DFT results

tetragonal MgTa₃Ru₄ (I4/mmm) / r2SCAN / interband ε2 (3 eV) 26 / interband ε2 (5 eV) 15
tetragonal Sc₅Mg₄Al (P4/mmm) / r2SCAN / interband ε2 (0.5 eV) 44 / interband ε2 (0.75 eV) 26 / interband ε2 (1 eV) 24 / interband ε2 (1.25 eV) 27 / interband ε2 (1.5 eV) 23 / interband ε2 (2 eV) 19
orthorhombic Hf₃AuC (Cmcm) / r2SCAN / interband ε2 (0.5 eV) 45 / interband ε2 (0.75 eV) 40 / interband ε2 (1 eV) 27 / interband ε2 (1.25 eV) 27 / interband ε2 (1.5 eV) 24 / interband ε2 (2 eV) 17
orthorhombic CaAu₆Zn₆ (Immm) / r2SCAN / interband ε2 (0.5 eV) 121 / interband ε2 (0.75 eV) 92 / interband ε2 (1 eV) 62 / interband ε2 (1.25 eV) 40 / interband ε2 (1.5 eV) 26 / interband ε2 (2 eV) 16
orthorhombic Sc₂Ru₃Sn (Cmmm) / r2SCAN / interband ε2 (3 eV) 16 / interband ε2 (5 eV) 13
monoclinic Ca₂Au₂Sn₃ (C2/m) / r2SCAN / interband ε2 (3 eV) 11 / interband ε2 (5 eV) 5.3
SrMgPd (P-62m) / r2SCAN / interband ε2 (0.5 eV) 41 / interband ε2 (0.75 eV) 60 / interband ε2 (1 eV) 41 / interband ε2 (1.25 eV) 37 / interband ε2 (1.5 eV) 18 / interband ε2 (2 eV) 6.9
orthorhombic La₂PtGa₃ (Fmmm) / r2SCAN / interband ε2 (3 eV) 8.2 / interband ε2 (5 eV) 8.9
monoclinic Sr₃Ag₂Sn₄ (C2/m) / r2SCAN / interband ε2 (3 eV) 15 / interband ε2 (5 eV) 5.2
monoclinic BaIn₁₁Ga (C2/m) / r2SCAN / interband ε2 (3 eV) 7.3 / interband ε2 (5 eV) 1.6
cubic MoZn₃ (Pm3̄m) / r2SCAN / interband ε2 (3 eV) 20 / interband ε2 (5 eV) 18
hexagonal BaSrGa₂Ge₂ (P6₃/mmc) / r2SCAN / interband ε2 (3 eV) 14 / interband ε2 (5 eV) 6.6
tetragonal Li₂AgSn₂ (I4₁/amd) / r2SCAN / interband ε2 (0.5 eV) 34 / interband ε2 (0.75 eV) 43 / interband ε2 (1 eV) 28 / interband ε2 (1.25 eV) 14 / interband ε2 (1.5 eV) 8.4 / interband ε2 (2 eV) 8.8
tetragonal Y₂Rh₃PdGe₄ (P4̄m2) / r2SCAN / interband ε2 (3 eV) 8.7 / interband ε2 (5 eV) 7.2
tetragonal Ba₂Pd₃PtAs₄ (P4̄m2) / r2SCAN / interband ε2 (3 eV) 7.6 / interband ε2 (5 eV) 7.3
tetragonal TiTaPdCu (P4mm) / r2SCAN / interband ε2 (3 eV) 18 / interband ε2 (5 eV) 10
orthorhombic MgIrPt₂ (Cmmm) / r2SCAN / interband ε2 (0.5 eV) 85 / interband ε2 (0.75 eV) 39 / interband ε2 (1 eV) 30 / interband ε2 (1.25 eV) 27 / interband ε2 (1.5 eV) 25 / interband ε2 (2 eV) 23
rhombohedral Mg₆PtAg (R3̄m) / r2SCAN / interband ε2 (0.5 eV) 56 / interband ε2 (0.75 eV) 24 / interband ε2 (1 eV) 9.8 / interband ε2 (1.25 eV) 9.5 / interband ε2 (1.5 eV) 14 / interband ε2 (2 eV) 26
tetragonal ZrRhPd₂ (P4/mmm) / r2SCAN / interband ε2 (3 eV) 26 / interband ε2 (5 eV) 9.5
tetragonal Ba₂Zn₄Ge₃Bi (P4̄m2) / r2SCAN / interband ε2 (0.5 eV) 27 / interband ε2 (0.75 eV) 15 / interband ε2 (1 eV) 13 / interband ε2 (1.25 eV) 10 / interband ε2 (1.5 eV) 12 / interband ε2 (2 eV) 21
cubic Y₄RuCd (F4̄3m) / r2SCAN / interband ε2 (0.5 eV) 60 / interband ε2 (0.75 eV) 39 / interband ε2 (1 eV) 38 / interband ε2 (1.25 eV) 36 / interband ε2 (1.5 eV) 24 / interband ε2 (2 eV) 22
Fe2CoAl (P4mm) / r2SCAN / interband ε2 (0.5 eV) 78 / interband ε2 (0.75 eV) 35 / interband ε2 (1 eV) 34 / interband ε2 (1.25 eV) 39 / interband ε2 (1.5 eV) 28 / interband ε2 (2 eV) 28
rhombohedral ScCuAu₄Zn₂ (R3̄m) / r2SCAN / interband ε2 (0.5 eV) 83 / interband ε2 (0.75 eV) 71 / interband ε2 (1 eV) 45 / interband ε2 (1.25 eV) 33 / interband ε2 (1.5 eV) 24 / interband ε2 (2 eV) 14
tetragonal LaMnRuSi₂ (I4̄m2) / r2SCAN / interband ε2 (3 eV) 12 / interband ε2 (5 eV) 8.5
YSc3As4 (Cmmm) / r2SCAN / interband ε2 (0.5 eV) 2.9 / interband ε2 (0.75 eV) 0.48 / interband ε2 (1 eV) 3.1 / interband ε2 (1.25 eV) 16 / interband ε2 (1.5 eV) 15 / interband ε2 (2 eV) 13
orthorhombic Ti₃Nb (Pmmn) / r2SCAN / interband ε2 (0.5 eV) 67 / interband ε2 (0.75 eV) 46 / interband ε2 (1 eV) 40 / interband ε2 (1.25 eV) 32 / interband ε2 (1.5 eV) 30 / interband ε2 (2 eV) 28
LaIr6Ge4 (P-6m2) / r2SCAN / interband ε2 (0.5 eV) 35 / interband ε2 (0.75 eV) 36 / interband ε2 (1 eV) 28 / interband ε2 (1.25 eV) 26 / interband ε2 (1.5 eV) 19 / interband ε2 (2 eV) 21
SrHfAs2 (R3m) / r2SCAN+rVV10 / interband ε2 (3 eV) 7.5 / interband ε2 (5 eV) 8.9
orthorhombic Y₃Au₄Zn₄ (Immm) / r2SCAN / interband ε2 (0.5 eV) 107 / interband ε2 (0.75 eV) 55 / interband ε2 (1 eV) 31 / interband ε2 (1.25 eV) 23 / interband ε2 (1.5 eV) 19 / interband ε2 (2 eV) 10
monoclinic Mg₃Ag₄Al₂ (C2/m) / r2SCAN / interband ε2 (0.5 eV) 52 / interband ε2 (0.75 eV) 37 / interband ε2 (1 eV) 29 / interband ε2 (1.25 eV) 28 / interband ε2 (1.5 eV) 27 / interband ε2 (2 eV) 27
cubic YScPtAu (F4̄3m) / r2SCAN / interband ε2 (0.5 eV) 41 / interband ε2 (0.75 eV) 17 / interband ε2 (1 eV) 11 / interband ε2 (1.25 eV) 7.4 / interband ε2 (1.5 eV) 7.1 / interband ε2 (2 eV) 5.8
tetragonal SrCu₄Sn₂ (I4/mcm) / r2SCAN / interband ε2 (3 eV) 16 / interband ε2 (5 eV) 5.7